Calculated properties

When Ti-site Mo in amorphous Ti₃₅Al₁₅N₅₀ (arithmetic mean over sites) is calculated with PBEsol on r²SCAN geometries (remark: not checked against measurements; a learned potential made the glass; the electronic state varies in some hops; some hops differ from the host atom's; sites were chosen for an easy hop of the host's atom), the relative activation energy for vacancy hopping vs Ti (barrier difference less binding) is 0.37 eV.